tetragonal TaCo2Si3 (P-4m2); PET-OMat-S (machine-learned potential); cell volume per atom 14.0 Å³/atom
hexagonal BaGeSb (P-6m2); PET-MAD-S 1.6 (machine-learned potential); cell volume per atom 32.8 Å³/atom
rhombohedral Pb4MgS5 (R3m); PET-OMAD-S (machine-learned potential); cell volume per atom 30.8 Å³/atom
PdCu2Al (F-43m); HSE06; cell volume per atom 13.2 Å³/atom
orthorhombic Sn2CN4 (Aea2); r²SCAN; cell volume per atom 19.0 Å³/atom
orthorhombic ZnCu2SiSe2Te2 (Fmm2), [001] axis strained uniaxially by +1%; LDA+U; cell volume per atom 22.7 Å³/atom
tetragonal AlAu2Mg (P4/mmm); PET-OMat-S (machine-learned potential); cell volume per atom 17.3 Å³/atom
tetragonal Ni2MoTi3 (P4/mmm); PET-OMat-S (machine-learned potential); cell volume per atom 14.4 Å³/atom